According to WC, the point defect F<sub>i</sub>[0] in Ba<sub>2</sub>H<sub>3</sub>I (space group P-3m1) (pure-element reservoirs, 24-atom supercell) (remark: doubtful: it includes the strain energy of another functional's geometry) has a formation energy of -2.71 eV.
At the PBEsol level, the point defect Al<sub>Sc</sub>[0] in Sc<sub>3</sub>Co<sub>2</sub>Al<sub>4</sub> (space group P-6) (pure-element reservoirs, 27-atom supercell) shows a formation energy of 0.79 eV.
At the r2SCAN level, the point defect V<sub>Al</sub>[0] (next to 4 Sb) in ordered Ga<sub>0.625</sub>Al<sub>0.375</sub>As<sub>0.25</sub>Sb<sub>0.75</sub> (space group Pm) (pure-element reservoirs, 32-atom supercell) (remark: doubtful) shows a formation energy of 2.41 eV.
According to HSE06, the point defect V<sub>I</sub>[0] in Cs<sub>2</sub>TeI<sub>4</sub> (space group I4/mmm) (pure-element reservoirs, 28-atom supercell) (remark: doubtful: it includes the strain energy of another functional's geometry) has a formation energy of 1.55 eV.
At the PET-OMat-S (machine-learned potential) level, the point defect V<sub>Mg</sub>[0] (site 1 of 2) in ordered MgHf<sub>0.5</sub>Ti<sub>0.5</sub>N<sub>2</sub> (space group P2/m) (pure-element reservoirs, 32-atom supercell) shows a formation energy of 4.95 eV.
At the MS-PBEl level, the point defect V<sub>Al</sub>[0] (4-fold site) in Ba<sub>2</sub>MgAl<sub>3</sub>Ge<sub>4</sub> (space group P-4m2) (pure-element reservoirs, 30-atom supercell) (remark: doubtful: it includes the strain energy of another functional's geometry) shows a formation energy of -0.39 eV.
At the OFR2 level, the point defect V<sub>Al</sub>[0] (site 2 of 4) in TiAg<sub>2</sub>Al<sub>9</sub> (space group P4/mmm) (pure-element reservoirs, 48-atom supercell) (remark: doubtful: it includes the strain energy of another functional's geometry) shows a formation energy of 0.37 eV.
At the r2SCAN+SOC level, the point defect V<sub>C</sub>[0] in Ge<sub>5</sub>Si<sub>2</sub>C (space group Cm) (pure-element reservoirs, 32-atom supercell) (remark: doubtful: it includes the strain energy of another functional's geometry) shows a formation energy of -0.55 eV.
At the HSE06 level, a neutral Sn vacancy in MgIn2SnO6 (space group R3) (40-atom cell, from the pure elements) (remark: doubtful: it includes the strain energy of another functional's geometry) shows a formation energy of 11.93 eV.
According to PBEsol, the point defect Na<sub>i</sub>[0] in ordered K<sub>0.5</sub>Na<sub>0.5</sub>AuSe (space group Amm2) (pure-element reservoirs, 24-atom supercell) has a formation energy of 0.58 eV.
At the PBEsol level, the point defect V<sub>S</sub>[0] (site 4 of 5) in ordered Cd<sub>0.5</sub>Hg<sub>0.5</sub>S<sub>0.625</sub>Te<sub>0.375</sub> (space group Pm) (pure-element reservoirs, 32-atom supercell) shows a formation energy of 1.29 eV.
According to rVV10, the point defect V<sub>Te</sub>[0] (site 3 of 6) in BiInSb<sub>2</sub>Te<sub>6</sub> (space group P1) (pure-element reservoirs, 30-atom supercell) has a formation energy of 1.50 eV.
At the vdW-DF3-opt2 level, the point defect Si<sub>i</sub>[0] in ordered Ge<sub>0.125</sub>Si<sub>0.875</sub> (space group C2/m) (Ge-rich limit, 48-atom supercell) (remark: doubtful: it includes the strain energy of another functional's geometry) shows a formation energy of 3.72 eV.
At the BEEF-vdW level, a neutral Te-on-Cd antisite in CdIn2SeTe3 (space group P1) (35-atom cell, from the pure elements) (remark: doubtful: it includes the strain energy of another functional's geometry) shows a formation energy of 2.16 eV.
According to r2SCAN-L, the point defect V<sub>Au</sub>[0] in Ca<sub>3</sub>LaAu<sub>4</sub> (space group Im-3m) (pure-element reservoirs, 32-atom supercell) (remark: doubtful: it includes the strain energy of another functional's geometry) has a formation energy of 1.58 eV.
At the PBEsol level, the point defect He<sub>i</sub>[0] in Cr<sub>2</sub>Rh<sub>3</sub> (space group I4/mmm) (Cr-rich limit, 25-atom supercell) shows a formation energy of 4.28 eV.